First-principles data

Within PET-MAD-S 1.6 (machine-learned potential), Cu2 I1 N1 (space group I-4m2) is found to have a formation enthalpy of 0.3 eV atom⁻¹. Within r2SCAN, Mo2 Nb1 Si8 Zr1 (space group Amm2) is found to have a formation enthalpy of -0.3 eV atom⁻¹. Au1 H2 Zn1 (space group P4/mmm) was studied in SCAN, where its formation enthalpy equals 0.5 eV atom⁻¹. Within PBE, ordered Zr0.5Ti0.5NbSi2 (space group Pmm2) is found to have a formation enthalpy of -0.4 eV atom⁻¹. O6 Pb2 Sn1 Ti1 (space group R3m) was studied in PBE, where its formation enthalpy equals -1.8 eV atom⁻¹. Within MACE-MPA-0 (machine-learned potential), B1 ZrC is found to have a formation enthalpy of -0.9 eV atom⁻¹. Measurements on it find a formation enthalpy of -44.1 kcal/mol (298 K). Within MACE-MPA-0 (machine-learned potential), Nb1 S6 Se2 Sn3 (space group Cm) is found to have a formation enthalpy of -0.5 eV atom⁻¹. Within PBE+U, In2 Mn1 O6 Sr2 (space group I4/mmm) is found to have a formation enthalpy of -2.3 eV atom⁻¹. Within MACE-MPA-0 (machine-learned potential), Al2 Co1 Pt1 (space group P3m1) is found to have a formation enthalpy of -0.3 eV atom⁻¹. Within LDA, CaSn2CdO4 (space group Pm) is found to have a formation enthalpy of -1.8 eV atom⁻¹. ordered GaP0.2As0.8 (space group R3m) was studied in PBEsol, where its formation enthalpy equals -0.3 eV atom⁻¹. Co2Ni2Al3 (space group R-3m) was studied in r2SCAN (remark: doubtful: it includes the strain energy of another functional's geometry), where its formation enthalpy equals -0.1 eV atom⁻¹. Cd3 S2 Se1 (space group P-3m1) was studied in PET-OMAD-S (machine-learned potential), where its formation enthalpy equals -0.5 eV atom⁻¹. Within MACE-MPA-0 (machine-learned potential), Ba1 Cd1 Ga2 Pd1 (space group P4/nmm) is found to have a formation enthalpy of -0.5 eV atom⁻¹. Within PET-OMat-S (machine-learned potential), Ba1 Mn1 S3 (space group P63/mmc) is found to have a formation enthalpy of -1.2 eV atom⁻¹. Ge1 In1 Sb3 Sn1 Te8 (space group Pm) was studied in r2SCAN, where its formation enthalpy equals -0.1 eV atom⁻¹. Bi1 Cl1 Hg2 (space group R3m) was studied in PBE, where its formation enthalpy equals -0.1 eV atom⁻¹. Ge4 Ni3 Pt1 (space group P4/mmm) was studied in RPBE, where its formation enthalpy equals 0.0 eV atom⁻¹. Ca2 Mn1 O7 Si2 (space group P-421m) was studied in PBE+U, where its formation enthalpy equals -3.2 eV atom⁻¹. Cu1 Li2 S2 Tl1 (space group P-6m2) was studied in PET-OMAD-S (machine-learned potential), where its formation enthalpy equals -0.3 eV atom⁻¹. Ga2 In1 N3 (space group P3m1) was studied in PBEsol (remark: doubtful: it includes the strain energy of another functional's geometry), where its formation enthalpy equals -0.3 eV atom⁻¹. Within PBE, ordered Ge0.5Si0.5O2 (space group Immm) (remark: doubtful: it includes the strain energy of another functional's geometry) is found to have a formation enthalpy of -2.1 eV atom⁻¹. Within r2SCAN, Ti3MoRuCo (space group P4mm) (remark: doubtful: it includes the strain energy of another functional's geometry) is found to have a formation enthalpy of -0.4 eV atom⁻¹. Within PW91, Al1 In5 Ni3 (space group P3m1) (remark: doubtful: it includes the strain energy of another functional's geometry) is found to have a formation enthalpy of -0.2 eV atom⁻¹.